- zinc blende ZnS (space group F-43m), [110] axis strained uniaxially by -0.8%: HSE06@PBE calculated smallest direct gap 3.117 eV; vs experiment: unstrained ZnS (sphalerite, F-43m): band gap = 3.67 eV